First-principles data

## unsupported 6-cation-layer ZrO2 (001) slab cleaved from the centrosymmetric orthorhombic Pbcn phase, indexed on a 5.0 × 5.6 × 5.2 Å cell, with 1 H2O taken up on each face per 28 Å² cell
one-shot HSE06 on r2SCAN+rVV10 orbitals and geometries results
remark: not checked against measurements; the Pbcn crystal isn't quite a minimum; it may have no barrier to the lower form; sensitive to the arrangement of H; only metastable; the k-mesh can miss a band edge
electron affinity (mean of both faces): 1.45 eV

## unsupported 10-cation-layer slab model of the rutile (P42/mnm) TiO2 (001) surface, 2×2 cell, with 8 HF taken up on each face per 84 Å² cell
r2SCAN+rVV10 results
remark: not checked against measurements; sensitive to the arrangement of H; the k-mesh can miss a band edge
electron affinity (from the bulk band edge, face with the higher vacuum level): 5.46 eV
electron affinity (from the bulk band edge, face with the lower vacuum level): 5.44 eV

## free-standing (112) slab of tetragonal (P42/nmc) HfO2 with 8 cation layers, indexed on a 3.6 × 3.6 × 5.2 Å cell, with 1 NH3 taken up on each face per 36 Å² cell
one-shot HSE06 on r2SCAN+rVV10 orbitals and geometries results
remark: not checked against measurements; it may have no barrier to the lower form; sensitive to the arrangement of H; only metastable; the k-mesh can miss a band edge
electron affinity (from the bulk band edge, face with the higher vacuum level): 1.83 eV
electron affinity (from the bulk band edge, face with the lower vacuum level): 1.75 eV

## free-standing 6-cation-layer (100) slab of body-centred tetragonal P42/mnm ZnO, indexed on a 5.5 × 5.5 × 3.3 Å cell, 2×1 cell, with 2 H2O taken up on each face per 36 Å² cell
r2SCAN+rVV10 results
remark: not checked against measurements; sensitive to the arrangement of H; the k-mesh can miss a band edge
electron affinity (from the bulk band edge, mean of both faces): 4.49 eV

## a free-standing (110) film of 6 cation layers cut from rutile (P42/mnm) TiO2, 2×1 cell, bare, doped with 1 Ge for Ti per 38 Å² cell, dopants in the outermost cation layer
one-shot HSE06 on r2SCAN+rVV10 orbitals and geometries results
remark: not checked against measurements; one-shot gaps come out too wide in this compound; the k-mesh can miss a band edge
electron affinity (face near the dopants): 4.66 eV
electron affinity (far face): 4.64 eV
computed band gap (counting any surface states): 3.67 eV

## free-standing 8-cation-layer (11-20) slab of hexagonal P-3m1 La2O3, indexed on a 3.9 × 3.9 × 6.1 Å cell, with 2 H2O taken up on each face per 41 Å² cell
one-shot HSE06 on r2SCAN+rVV10 orbitals and geometries results
remark: not checked against measurements; sensitive to the arrangement of H; the k-mesh can miss a band edge
electron affinity (from the bulk band edge, mean of both faces): 0.20 eV

## isolated slab with 10 metal-atom layers built from bulk ferroelectric Pca21 Hf0.5Zr0.5O2 in the (111) orientation, polar axis c, Hf and Zr in alternate planes, with 1 × (OH⁻ added on the positive face and H⁺ added on the negative face) per 45 Å² cell
r2SCAN+rVV10 results
remark: not checked against measurements; sensitive to the arrangement of H; the k-mesh can miss a band edge
electron affinity (from the bulk band edge, polarization's positive face): 2.62 eV
electron affinity (from the bulk band edge, polarization's negative face): 1.67 eV

## 10-cation-layer free-standing (110) slab of NaCl-type GaN (Fm-3m), 2×2 cell, with 5 H2O taken up on each face per 50 Å² cell
r2SCAN+rVV10 results
remark: not checked against measurements; sensitive to the arrangement of H; the k-mesh can miss a band edge
electron affinity (from the bulk band edge, mean of both faces): 2.38 eV